DFT results

Q: What does MACE-MPA-0 (machine-learned potential) give for RbScHf₂O₆ (space group P4/mmm)?
A: The lowest optical phonon at the zone centre (negative if imaginary) is -168.8 cm⁻¹.

Q: What does PET-OMat-S (machine-learned potential) give for Y2Pt5P2 (space group P4/mmm)?
A: The lowest optical phonon at the zone centre (negative if imaginary) is 62.50 cm⁻¹.

Q: What does PET-MAD-S 1.6 (machine-learned potential) give for Ta₂AuAl (space group I4/mmm)?
A: The lowest optical phonon at the zone centre (negative if imaginary) is 88.77 cm⁻¹.

Task: estimate the PET-OMat-S (machine-learned potential) result for Hg₂MgZn₃S₆ (space group Pm).
Answer: lowest optical phonon at the zone centre (negative if imaginary) 23.95 cm⁻¹

Q: What does PET-OMat-S (machine-learned potential) give for Rb₂Li₂HfTe₄ (space group C2/m)?
A: The lowest optical phonon at the zone centre (negative if imaginary) is 31.70 cm⁻¹.

Q: What does MACE-MPA-0 (machine-learned potential) give for Pt5Ni7 (space group P2)?
A: The lowest optical phonon at the zone centre (negative if imaginary) is 62.03 cm⁻¹.

Task: estimate the r²SCAN result for germanium oxide (space group P2₁/c).
Answer: lowest optical phonon at the zone centre (negative if imaginary) -54.83 cm⁻¹

Q: What does HSE06 give for magnesium boron nitride (space group P4/mmm) (+1.5% biaxial strain in (100), no Poisson relaxation)?
A: The lowest optical phonon at the zone centre (negative if imaginary) is 151.4 cm⁻¹.

Task: estimate the PBEsol result for Pd₄AuAgSn₄ (space group Pm).
Answer: lowest optical phonon at the zone centre (negative if imaginary) 34.50 cm⁻¹

Task: estimate the MACE-MPA-0 (machine-learned potential) result for In₂CoNiBi₂ (space group R3m).
Answer: lowest optical phonon at the zone centre (negative if imaginary) 63.14 cm⁻¹

Task: estimate the SevenNet-0 (machine-learned potential) result for AuTaCl₆ (space group R3̄).
Answer: lowest optical phonon at the zone centre (negative if imaginary) -26.79 cm⁻¹

Q: What does HSE06+D3(BJ) give for C46H26Br6N8O12 (space group P-1) (at 1.5 GPa)?
A: The lowest optical phonon at the zone centre (negative if imaginary) is 15.63 cm⁻¹.

Q: What does LDA give for P2S2Se (space group Immm)?
A: The lowest optical phonon at the zone centre (negative if imaginary) is -212.4 cm⁻¹.

Q: What does PBEsol give for cobalt sesquioxide (space group Ia3̄)?
A: The lowest optical phonon at the zone centre (negative if imaginary) is 197.9 cm⁻¹.

Q: What does SevenNet-l3i5 (machine-learned potential) give for Ga₄CO₄ (space group Cmc2₁)?
A: The lowest optical phonon at the zone centre (negative if imaginary) is 88.43 cm⁻¹.

Q: What does PBEsol give for CdMnS₂ (space group R3m) (remark: not the ground state)?
A: The lowest optical phonon at the zone centre (negative if imaginary) is 48.94 cm⁻¹.